Calculated properties

formula  system  theory  remark  result
Ti-doped antipolar orthorhombic Pbca ZrO₂ with 6.25% of the cation sites occupied by Ti  in-plane cell vectors of the polar phase's (111) plane scaled by +3% biaxial strain, own orientation of lowest energy, one special quasi-random Zr₃₀Ti₂O₆₄ cell  DFT (LDA)  not checked against measurements  shortest edge of the pseudocubic cell 5.040 Å; middle edge of the pseudocubic cell 5.071 Å; longest edge of the pseudocubic cell 5.259 Å
H-saturated Ge(100)-2×1 (two H per dimer, one on each Ge)  band of the antisymmetric deformation of CH3 bonded to N (12 modes per cell) at the reacting site after the step Ge-H* + Hf(NMe2)4 → Ge-Hf(NMe2)3* + HNMe2, lateral cell size 1.3 nm²  rev-vdW-DF2  not checked against measurements; the product may have lower forms  infrared intensity (per cell, field normal to the surface) 16 km/mol
α-cristobalite SiO2(101) with 4.9 NH2 per nm²  Hf atom (in Cl3Hf; bonded to 3 Cl, and to 3 N of the surface) of the adsorbed product of the step N-H* + HfCl4 → N-HfCl3* + HCl, coverage 0.61 per nm²  r2SCAN on r2SCAN+rVV10 geometries  one of several forms of this termination; the surface is metastable, as it has a lower form; the product may have lower forms  Bader charge of Hf (ground state) 2.44 e; Bader charge of Hf (with the core hole, counting its charge) 2.44 e; adsorbate's gain of Bader electrons with the core hole (which overstates the charge transfer) 0.45
gaseous TiF2(NMe2)⁻  triplet, anion of: (dimethylamido)difluorotitanium  r2SCAN-D4//ωB97X-D3(BJ)  a ground state's spin is unsure  electronic energy of the singlet relative to the triplet 0.08 eV